First-principles data

## monoclinic Sc4CNS2 [P2/m]
vdW-DF-cx results
calculated energy band gap: 0.00 eV

## tetragonal calcium iridium indium nitride (Ca2IrInN) [P4/mmm], nitrogen-site carbon, 1/6 substitution
HSE06 hybrid DFT results
ΔE_sub: 0.62 eV

## cubic Y2O3 [Ia-3], Ta substituting for Y (site 1 of 2), 1 in 16
r2SCAN meta-GGA results
a-axis lattice constant: 10.57 Å
mean dopant-site bond length (CN = 6): 2.108 Å
relative change in mean atomic volume: -1.201 %

## tetragonal Mn-Fe-Al compound MnFeAl [P4/nmm]
GGA-PBEsol results
volume per atom: 11.4 Å3/atom

## trigonal Ti6NO [P-31c]
GGA-PBEsol results
bulk elastic modulus: 163 GPa

## rhombohedral Mg-La-Pt-Al compound MgLaPt4Al2 [R-3m]
r2SCAN meta-GGA results
ΔE_f: -1.10 eV per atom

## tetragonal scandium tin oxide (Sc2SnO2) [I4/mmm]
WC results
near-Fermi-level density of states (DOS, window half-width ≈ 0.4 eV): 0.168 states/eV per atom

## thortveitite-type scandium pyrogermanate, germanium-site manganese, 1/6 substitution
LAK results
total magnetic moment per cell: 3 μB
largest local spin magnetic moment μ_spin: 2.675 μB